{"formula": "Ca diffusion along the Σ5 (310)[001] symmetric tilt grain boundary in fcc Rh", "xc": "PBEsol", "remark": "the same calculation in r2SCAN missed its lab check", "migration barrier of the pair of substitutional Ca and a vacancy on Rh sites (along [001]) [eV]": 2.54, "migration barrier of the pair of substitutional Ca and a vacancy on Rh sites (along [1-30]) [eV]": 2.79, "migration barrier of the Ca interstitial or interstitialcy (along [001]) [eV]": 2.08, "migration barrier of the Ca interstitial or interstitialcy (along [1-30]) [eV]": 2.45}